Simulation summary

HSE06 on r2SCAN geometries run on gallium zinc oxide (amorphous, 1 Ga per 2 Zn), Zn atom (bonded to 4 O; 3.91 Å from the defect) at interstitial H (charge -1; as a hydroxyl; nearest metals Ga at 2.3 Å, Ga at 2.5 Å, Ga at 2.5 Å, Zn at 3.0 Å and Zn at 3.5 Å) (remark: such values missed their lab check; a learned potential made the glass; metals trap two of the electrons, and in HSE06 such forms are almost never as stable as charge +1) finished: C_Q(⁶⁷Zn) = -13.4 MHz
r2SCAN+rVV10 on r2SCAN geometries run on initially clean buckled-dimer Si(100)-p(2×2) with 10.2 Cl atoms added per nm², one impact of a neutral 15 eV Ar atom, incident along the normal, aimed at a point 0.1 Å from the highest Si atom, on a line that passes 1.85 Å from Cl 1.0 Å above the top and 0.10 Å from Si at the top, slab at 0 K (remark: not checked against measurements; one trajectory, not a mean) finished: net energy change of the relaxed slab plus any departed species at rest, relative to the pristine slab and the free projectile = 2.85 eV
HSE run on tetragonal InAlP2 in P-4m2, Re incorporated on the Al sublattice finished: ZPL energy for electron capture by the +1 charge state = 1.56 eV, relaxation energy for electron capture in charge state +1 = 0.11 eV, emission peak energy for radiative electron capture in charge state +1 = 1.45 eV, emission FWHM at 300 K for electron capture in charge state +1 = 0.17 eV
r2SCAN+rVV10 run on Mn_6/CoSi2(111) (bare, Si-Co-Si-terminated), lowest flat-lying form (remark: the flat form isn't level) finished: shortest Mn-Mn distance in the cluster = 2.64 Å, shortest distance to a surface Si atom = 2.40 Å, Σq_Bader over the cluster atoms = 2.76 e, Hirshfeld-partitioned net spin moment on the supported cluster = 6.9 Bohr magnetons, adhesion energy from a single-point free-cluster reference at the supported geometry (positive if bound) = 18.08 eV
r2SCAN on HSE06 geometries run on zinc-blende GaP in F-43m, Pt on Ga's site, charge -2, spin 1/2, about Cs symmetry, nucleus: P with 3 Ga at 2.31 to 2.33 Å and 1 Pt at 2.32 Å, 2.32 Å from the atom with the most spin, mean of 2 alike finished: net spin within the atom's Voronoi cell = 0.050 electrons
DD-r2SCAN run on quartz (SiO2) in P3221, Sn–S complex (Sn_Si–S_O), in its lowest form at each charge (remark: not checked against measurements) finished: relaxation volume (charge state -1, electron reservoir at the VBM) = 52.1 Å3, relaxation volume in charge state -1 with the Fermi level at the conduction band minimum = 31.5 Å3
r2SCAN+rVV10 run on polar orthorhombic (Pca21) ZrO2 with Sr on 3.12% of the cation sites, compensating vacancies on 1.56% of the O sites and uncompensated vacancies on 3.12% of the O sites, stress-free, one quasi-random Zr31SrO61 cell finished: Bader charge of Sr (average) = 1.59 e, Bader charge of Zr (average) = 2.61 e, Bader charge of O (average) = -1.35 e
HSE06 ΔSCF on r2SCAN+rVV10 geometries run on hydroxylated monoclinic HfO2(-111), with 2.3 terminal OH and 2.3 bridging OH per nm², C atom (in C12H30N4W; bonded to 3 H and C; 2.4 Å above the adsorbate-free surface's top heavy atom; one of 3 alike) of reacted W(NtBu)2(NMe2)2 (turned into C12H31N4OW (with OH from the slab, on Hf and O)), coverage 0.57 per nm² (remark: not checked against measurements; other products may be lower) finished: core-level C 1s binding-energy shift (relative to C bonded to 3 H and C in gaseous W(NtBu)2(NMe2)2) = -0.56 eV
r2SCAN on r2SCAN+rVV10 geometries run on clean hexagonal La2O3(0001), Hf atom (bonded to 4 N, and to O of the surface) of intact adsorbed Hf(NMe2)4, coverage 0.83 per nm² finished: Hf Bader charge (ground state) = 2.41 e
LC-ωPBE-D3(BJ)/SMD//B3LYP-D4 run on H3PO4-induced splitting of Si(OH)3-OSiH3 (SiO2 model cluster) at its Si–O bond under aqueous conditions, 6 further explicit waters, etchant at 1 mol/L, associative path (remark: this method missed its lab check; in ωB97M-V/SMD it lies below a neighboring minimum, so is no barrier from that side) finished: relative free energy of the second transition structure (H transfer) at 25 °C, with the sum of the isolated reactants set to zero = 60.2 kJ mol⁻¹
r2SCAN on HSE06 geometries run on baddeleyite (ZrO2), Si–Cl complex (Si_Zr–Cl_O), charge 0, spin 1/2, on the O site with 3 Zr at a mean 2.09 Å, about C1 symmetry, nucleus: Zr with 7 O at 2.05 to 2.31 Å, 3.3 Å from the atom with the most spin (remark: this charge is never the stable one) finished: net spin within the atom's Voronoi cell = 0.044 electrons
rev-vdW-DF2 on r2SCAN+rVV10 geometries run on carbon-bridged OSG (SiCOH) with bridging CH2:O = 1:3 (model Si32C16O48H32), reaction Si-O + H2S → Si-SH + H-O of one molecule with one Si-O bond, at one 1.63 Å bond picked for a low transition state, with the attacked Si bonded to 3 O and 1 C, and the leaving O to 2 Si at an angle of 138° to the bond (remark: not checked against measurements; the glass is a bond-switching model) finished: encounter complex energy relative to the infinitely separated molecule and glass = -0.45 eV
PBE0-D3(BJ)//ωB97X-D3(BJ) run on gas-phase ligand-transfer reaction leading from InF3 + Al(N(CH3)2)3 to In(N(CH3)2)F2 + Al(N(CH3)2)2F (remark: not checked against measurements) finished: enthalpy of reaction at 298 K = -74.9 kJ mol⁻¹
GGA-PBEsol run on diffusion of the pair of substitutional Ti and a vacancy on Al sites along the coincidence interface of Al3Sc(111) with Ta-terminated WC-type TaN(0001), matched at 1:4 surface cells, rotated by 0°, TaN strained by -1.6% and -1.6% (remark: the same calculation in r2SCAN missed its lab check; an idealized interface; not relaxed in its magnetic state) finished: migration activation energy E_a,m parallel to [10-1] = 1.70 eV, migration activation energy E_a,m parallel to [-12-1] = 1.70 eV, minimum migration barrier over directions, relative to the bulk value = 0.60 eV, migration barrier in the easiest direction minus the bulk's, plus the segregation energy = 0.72 eV
harmonic transition-state theory on RPBE//rev-vdW-DF2 run on elementary step cyclo[CH(O)CH2CH2CHCHCH2CH2CH]* → cyclo[C(O)CH2CH2CHCHCH2CH2CH]* + H* on the Pt(111) surface (remark: the barrier may be far too high, as the top wasn't joined to the reactant; no saddle, as the path falls straight to the products) finished: log10 of the forward rate coefficient in s⁻¹ at 200 °C = 11.7, log10 of the forward rate coefficient in s⁻¹ at 300 °C = 12.0, log10 of the forward rate coefficient in s⁻¹ at 400 °C = 12.3, base-10 logarithm of the per-site reverse rate constant in s⁻¹ at 300 °C and unit coverages = 2.4
PBEsol ΔSCF on HSE06 geometries run on heterostructure of SiO2 on 4H-SiC with (11-20) substrate orientation, O atom (bonded to 2 Si at 1.64 to 1.65 Å with an angle of 144°; 2.4 Å from the defect's centre; 3.9 Å into the amorphous SiO2 from the interface) at an O vacancy (charge 0; 3.9 Å into the amorphous SiO2 from the interface) in a stack (remark: atoms' shifts narrowly missed their lab check; one small model of the interface) finished: oxygen 1s binding energy minus its average over the interior of the amorphous SiO2 lacking the defect = -0.20 eV, ΔE_init(O 1s) relative to the mean binding energy inside defect-free a-SiO2 = 0.16 eV, final-state contribution to the O 1s core-level shift relative to the mean line inside defect-free amorphous SiO2 = -0.36 eV
LAK on r2SCAN geometries run on a-In–Ga–Zn–O with cation ratio In:Ga:Zn = 2:3:1, O atom (bonded to 2 In and 1 Ga; to 3 In and 1 Ga without the defect; 2.91 Å from the defect) at interstitial H (charge +1; as a hydroxyl; nearest metals Ga at 2.6 Å, Zn at 2.6 Å, In at 2.7 Å, In at 2.7 Å and In at 2.7 Å) (remark: such values missed their lab check; a learned potential made the glass; the structure isn't a minimum in HSE06; includes a lasting rearrangement of the glass) finished: electric quadrupole coupling constant C_Q of the O-17 nucleus = 3.20 MHz
HISS run on O-site Cl in amorphous Ga-Zn mixed oxide ([Ga]:[Zn] = 1:1), mean over sites, Fermi level at the conduction band minimum, against ½Cl2 and ½O2 (remark: a learned potential made the glass; not checked against measurements) finished: defect formation energy, q = +1 = 2.86 eV
rev-vdW-DF2 run on β-Si3N4(0001) with surface densities of 6.0 nm⁻² for OH and 6.0 nm⁻² for NH, band of the rock of CH3 bonded to N (the 3rd highest in wavenumber of 3 such; 6 modes per cell) at the reacting site after the step O-H* + Hf(NMe2)4 → O-Hf(NMe2)3* + HNMe2, 1.5 nm² cell (remark: not checked against measurements; the product may have lower forms) finished: infrared intensity per cell for polarization perpendicular to the surface = 7.1 km/mol
DD-PBE0 on HSE06 geometries run on AlN, vacancy–Li complex (Vac_N–Li_Al), charge 0, spin 1/2, about Cs symmetry, nucleus: Al with 3 N at 1.82 to 1.84 Å, 3.45 Å from the atom with the most spin finished: ²⁷Al quadrupolar coupling constant = 27.2 MHz, net spin within the atom's Voronoi cell = 0.145 electrons
optB88-vdW//rev-vdW-DF2 run on cyclo[CH2CH2CHCHCH] adsorbed on Al/Ru-terminated RuAl(110) (remark: the same calculation in rev-vdW-DF2 missed its lab check) finished: formation energy relative to CH4(g) and H2(g) = 3.88 eV
ωB97M-V/SMD//B3LYP-D4 run on HF attack on the Si-O bond of Si(OH)2-O in the Si(OH)2O(SiH2O)3 ring, a cluster model of SiO2, in water, 3 further explicit waters, etchant at 1 mol/L, associative path (remark: this method missed its lab check) finished: electronic energy of the third intermediate (an adduct) with respect to the isolated reactants = -25.6 kJ mol⁻¹, E_el(TS4, Si–O cleavage) − E_el(separated reactants) = -23.3 kJ mol⁻¹
ωB97M(2) with measured sublimation enthalpies run on reaction Ir(acac)(CO)2(g) + 27/2 O3(g) → Ir(s) + 7 CO2(g) + 27/2 O2(g) + 7/2 H2O(g), acac: acetylacetonate (remark: the same calculation in ωB97M-V missed its lab check) finished: Δ_rH(298 K) = -54.29 eV
r²SCAN run on a-In–Ga–Zn–O with cation ratio In:Ga:Zn = 1:4:1, Ga atom (bonded to 4 O; 3.32 Å from the defect) at interstitial H (charge -1; as a hydroxyl; nearest metals Ga at 2.4 Å, Ga at 2.7 Å, In at 2.8 Å, In at 3.0 Å and Ga at 3.1 Å) (remark: such values missed their lab check; a learned potential made the glass; metals trap two of the electrons, and in HSE06 such forms are almost never as stable as charge +1; the sign means little, as η is near 1) finished: ⁷¹Ga quadrupolar coupling constant C_Q = -25.1 MHz, η (EFG) = 0.96
HSE06 on r2SCAN geometries run on gallium zinc oxide (amorphous, 5 Ga per 1 Zn), Ga atom (neighbours O at 1.82, 1.83, 1.88 and 1.96 Å; nearest metal Zn at 2.86 Å; 4.6 Å from the defect) at an O vacancy (charge +1; the missing O was bonded to 3 Ga; nearest metals Ga at 1.5 Å, Ga at 1.7 Å, Ga at 3.0 Å, Ga at 3.2 Å and Ga at 3.6 Å) (remark: not checked against measurements; a learned potential made the glass; this method's Ga and In couplings were 30 to 70% too small in two measured radicals; the isotropic part lacks core polarization; this form is never the stable one in HSE06) finished: ⁶⁹Ga isotropic hyperfine coupling constant = 29.0 MHz, principal ⁶⁹Ga hyperfine coupling constant of smallest magnitude = 25.7 MHz, ⁶⁹Ga hyperfine principal value (intermediate in magnitude) = 26.3 MHz, gallium-69 principal hyperfine parameter A of largest magnitude = 35.1 MHz
RPBE run on Ir self-diffusion along the coincidence interface of Ir(111) with β-Si3N4(0001), matched at 25:3 surface cells, rotated by 30°, Si3N4 strained by 3.2% and 3.2% (remark: the same calculation in r2SCAN missed its lab check; an idealized interface) finished: energy of formation of an Ir vacancy = 0.25 eV, E_f(Ir_i) = 0.84 eV
r²SCAN run on beta-Ga2O3, Ge–Ca complex (Ge_Ga–Ca_Ga), in its lowest form at each charge (remark: not checked against measurements) finished: relaxation volume ΔV_rel of the 0 charge state = 11.2 Å3, slope of the defect formation energy versus biaxial strain in the (001) plane (tensile positive) for charge state 0 = -207 meV/%, strain derivative of the defect formation energy under uniaxial tension along [100], charge state 0 = -46 meV/%
r2SCAN+rVV10 run on F2 adsorbed on Si0.5Ge0.5(100), with OH on each dimer's Si and H on its Ge, on alternate sides of the row, coverage 0.82 per nm², reacted: split into 2 × F (on Si), 1 F-F bond opened (remark: not checked against measurements; one random arrangement of the alloy) finished: reactive adsorption energy from the gas (negative if exothermic) = -8.20 eV
ωB97M-V//r2SCAN+rVV10 run on bare anatase TiO2(101), etch step NF3(g) → F (on 1 Ti) + F (on 2 Ti) + NF (on 1 O), which frees NOF, with the surface's Ti-O and Ti-O parted (NF3 breaking its N-F bond), 1.16 nm² cell (remark: not checked against measurements) finished: adsorption energy E_ads prior to reaction, with negative values for exothermic adsorption = -0.43 eV, reaction energy ΔE_r from the isolated reactants to the product = -3.88 eV
ωB97M-V/SMD//B3LYP-D4 run on aqueous-phase hydrolysis of the Hf-O linkage by H3O⁺ in the Hf(OH)F2-OHf(OH)3 cluster representing HfO2, 3 further explicit waters, etchant at 1 mol/L, hydrolysis (remark: this method missed its lab check; includes the metal's uptake of water; the metal may hold too few waters; forms with a further bridge, which can be much lower, were left out) finished: Gibbs free energy of the reactant complex relative to the separated reactants at 25 °C = -150.5 kJ mol⁻¹, Gibbs energy of the activated complex for hafnium–oxygen bond rupture minus that of the isolated reactants at 25 °C = -80.8 kJ mol⁻¹, Gibbs free energy of the product complex relative to the separated reactants at 25 °C = -106.6 kJ mol⁻¹
rev-vdW-DF2 run on surface reaction Si2H6(ads) → 2 SiH3(ads) on Si-terminated NiSi2(111) with 5.2 CH2CHCH2 per nm² coadsorbed, 1.15 nm² cell (remark: this method missed its lab check on clean surfaces' barriers; the surface itself rearranges; the layer has a lower arrangement that the search missed; counts from the reactant's rearranged layer; the search may have missed a lower arrangement of the layer; no saddle, and the path may rise further) finished: proposed-path peak energy vs. separately adsorbed products = 2.92 eV
r2SCAN+rVV10 run on hydroxylated cubic bixbyite Y2O3(111) (3.1 bridging OH/nm²), Al atom (in C2H6Al; bonded to 2 C, and to 2 O of the surface) of the adsorbed product of the step O-H* + AlMe3 → O-AlMe2* + CH4, coverage 0.52 per nm² (remark: the product may have lower forms) finished: shortest Al–C bond = 1.97 Å, longest Al–C bond = 1.99 Å, shortest adsorbate–surface Al–O distance = 1.79 Å, distance from Al to the farthest surface O atom bonded to it = 1.85 Å, height relative to the topmost heavy atom of the surface before adsorption = 1.4 Å